Calculated properties

Q: What does DFT (PBEsol) give for B₃C₆P₂N in P1?
A: The heat of formation is 0.15 eV atom⁻¹.

Task: estimate the r2SCAN meta-GGA result for CdGa₄As₄S in R3m.
Answer: heat of formation -0.52 eV atom⁻¹

Q: What does PET-OMat-S (machine-learned potential) give for Ti₂HfCN₂ in Imm2?
A: The heat of formation is -1.51 eV atom⁻¹.

Task: estimate the RPBE result for Sn₂Si₂CGe₃ in Pm.
Answer: heat of formation 0.25 eV atom⁻¹

Task: estimate the PBE+D3(BJ) result for NbSTe in R3m.
Answer: heat of formation -0.80 eV atom⁻¹

Task: estimate the DFT (PBEsol) result for zinc-blende InP in F-43m.
Answer: heat of formation -0.22 eV atom⁻¹
Measurements on InP (F-43m) find a formation enthalpy of -22 kcal/mol.

Q: What does PET-OMat-S (machine-learned potential) give for Cd₂HgS₃ in Cmc2₁?
A: The heat of formation is -0.47 eV atom⁻¹.

Task: estimate the DFT (PBE) result for HfZr₄Nb₂N₇ in C2/m.
Answer: heat of formation -1.56 eV atom⁻¹

Task: estimate the revTPSS result for ordered HfNi₄As₀.₅P₁.₅ in Amm2 (remark: doubtful: it includes the strain energy of another functional's geometry).
Answer: heat of formation -0.76 eV atom⁻¹

Q: What does PET-OMat-S (machine-learned potential) give for NiPd₃Ge₂Si₂ in Pm?
A: The heat of formation is -0.42 eV atom⁻¹.

Task: estimate the DFT (PBE) result for ordered Sn₀.₀₆₂₅Si₀.₄₃₇₅Ge₀.₅ in F4̄3m.
Answer: heat of formation 0.07 eV atom⁻¹

Task: estimate the MACE-MPA-0 (machine-learned potential) result for ordered GaP₀.₅As₀.₂₅Sb₀.₂₅ in R3m.
Answer: heat of formation -0.30 eV atom⁻¹

Task: estimate the DFT (PBEsol) result for ordered Mg₀.₆Zn₀.₄O in R3̄m.
Answer: heat of formation -2.20 eV atom⁻¹

Task: estimate the DFT (PBE) result for BiSbSTe₂ in R3m (remark: doubtful: it includes the strain energy of another functional's geometry).
Answer: heat of formation -0.18 eV atom⁻¹

Task: estimate the DFT-LDA result for ordered Pb₂SnS₂Te₀.₅Se₀.₅ in Amm2 (remark: doubtful: it includes the strain energy of another functional's geometry).
Answer: heat of formation -0.45 eV atom⁻¹

Q: What does r2SCAN meta-GGA give for ordered AlP₀.₂₅Sb₀.₇₅ in I4̄2m (remark: doubtful: it includes the strain energy of another functional's geometry)?
A: The heat of formation is -0.37 eV atom⁻¹.